Simulation summary

| crystal | space group | case | method | remark | calculated band gap [eV] |
|---|---|---|---|---|---|
| Co4Ni | I4/m | - | HSE06 | doubtful: the cell isn't fully relaxed | 0.0 |
| PtAl4Si (10-10) surface | R-3m | film thickness 6.1 Å | r2SCAN | - | 0.0 |
| LaZnAl (100) surface | Pnma | film thickness 11.5 Å | r2SCAN+SOC | - | 0.0 |
| Pt3Pd (0001) surface | P63/mmc | film thickness 9.3 Å | HSE06 | - | 0.0 |
| ordered In0.5Ga0.5Se0.5S0.5 | Ima2 | - | HSE06 | - | 0.4 |
| Mg2Rh2Si | P4/mbm | (100) surface, 6.1 Å film | HSE06 | - | 0.0 |
| Zr4GaSi | - | (101)-oriented film, thickness: approx. 8 Å, indexing: ordered cell, substitution: Sn for outermost Ga | rev-vdW-DF2 | - | 0.0 |
| Ag2CuAl2 (11-20) surface | R3m | film thickness 8.6 Å | HSE06 | - | 0.0 |
| ordered Al0.625Ga0.375P0.5As0.5 | P1 | - | PBEsol | - | 0.0 |
| Au5Zn2 (001) surface | C2/c | film thickness 7.3 Å | HSE06 | - | 0.0 |
| Sc3In2Se6 | C2/m | - | LDA | - | 0.0 |
| Sr2TeH2 | I4/mmm | (100) surface, 8.2 Å film | r2SCAN | - | 1.0 |
| Ca2ScPd3 | P4/mmm | - | HSE06 | - | 0.0 |
| AuSb | Fm-3m | (110) surface, 6.0 Å film | HSE12s | - | 0.0 |
| ordered Al0.75In0.25N | Amm2 | - | M06-SX | - | 3.7 |
| ordered V2Ge0.5Si0.5N | P-6m2 | - | HSE06 | - | 0.0 |